[LAK] InGaS3 in Cmc21, 2D form, 2 layers thick: direction-averaged hole mass m_h (harmonic mean) = 1.681 m₀